| compound | space group | theory | remark | energy of mixing from SnGe2SiTe8 and SnGe2SiS8 in the P-4 structure [meV/atom] |
|---|---|---|---|---|
| monoclinic ordered Sn<sub>0.25</sub>Ge<sub>0.5</sub>Si<sub>0.25</sub>TeS | P2, monoclinic | AM05 | doubtful: it includes the strain energy of another functional's geometry | 15.13 |